Simulation summary

AuAl2 (space group Fm-3m) (on the lattice of AuIn2) was studied in DFT-PBEsol, where its mean density of states in a window of roughly ±0.2 eV centred on EF equals 0.376 states/eV per atom and its average electron speed at the Fermi level equals 9.895 10⁵ m/s.

cubic Sr2CoWS6 (space group #225) (under an applied pressure of 4 GPa) was studied in rVV10, where its net spin moment equals 0.10 Bohr magnetons per atom.

Within WC, hcp Ru (space group P63/mmc) (at 8 GPa) (remark: without LO-TO splitting) is found to have a maximum zone-center phonon frequency (no LO-TO splitting) of 282 cm^-1.

Within PBE0, rhombohedral Pb4S3Se (space group #166) (under uniaxial strain of -1.6% in the [0001] direction) is found to have a theoretical lowest direct band-gap energy E_dir of 1.434 eV.